Calculated properties

Compound  Space group  System  Method  Volume [Å³ per atom]
LaAlSe2  Cm  at 3 GPa  MACE-MPA-0 (machine-learned potential)  24